DFT results

| Formula | Space group | Theory | Result | experiment |
|---|---|---|---|---|
| tetragonal Tl3AlF6 | I4/m | r²SCAN+rVV10 | theoretical density 7.47 g/cm^3; atomisation energy per atom 4.35 eV atom⁻¹ | - |
| Ba2BiInO6 | R-3 | DFT (r2SCAN) | theoretical density 7.61 g/cm^3; E_compound − E_competing phases -34 meV/atom; atomisation energy per atom 4.72 eV atom⁻¹ | - |
| CdCl2 | P-3m1 | r²SCAN+rVV10 | theoretical density 4.11 g/cm^3; E_compound − E_competing phases -133 meV/atom; atomisation energy per atom 2.75 eV atom⁻¹ | CdCl2 (R-3m): density = 4.047 g/cm³ (298 K, specific gravity), cohesive energy = 2.53 eV per atom |
| orthorhombic InBr | Cmcm | r²SCAN+rVV10 | theoretical density 5.20 g/cm^3; atomisation energy per atom 2.81 eV atom⁻¹ | density = 4.96 g/cm³ (orthorhombic, 298 K) |